First-principles data

At the r2SCAN+rVV10 level, LaH (Fm-3m, no. 225) shows a ρ_calc of 6.50 g/cm3, an energy relative to the most stable decomposition products of 37 meV atom⁻¹, a cohesive energy of the solid of 3.81 eV atom⁻¹ and a DOS at EF of 0.36 per eV per atom.